At the r2SCAN level, CaNi₂Sb₂ (space group P4/nmm, tetragonal) shows a states at the Fermi level per eV per atom of its element (Ca 3d) of 0.30, a states at the Fermi level per eV per atom of its element (Ni 3d) of 0.65, a states at the Fermi level per eV per atom of its element (Sb 5s) of 0.067 and a states at the Fermi level per eV per atom of its element (Sb 5p) of 0.40. According to r2SCAN, Y₃Sn₂Si₂ (space group C2/m, monoclinic) has a states at the Fermi level per eV per atom of its element (Y 4d) of 0.64, a states at the Fermi level per eV per atom of its element (Sn 5s) of 0.014, a states at the Fermi level per eV per atom of its element (Sn 5p) of 0.24 and a states at the Fermi level per eV per atom of its element (Si 3p) of 0.15.